We ran DFT (r2SCAN) on Sn2SiGe3 (No. 1) and found that its cell parameter a is 4.194 Å, its unit-cell parameter b is 7.279 Å and its unit-cell parameter c is 11.07 Å.

We ran WC on a Li-for-In substitution in TiAl3-type Pd3In (No. 139) (1 of 8 replaced) and found that its near-Fermi-level density of states (DOS, window half-width ≈ 0.4 eV) is 0.700 states/eV per atom.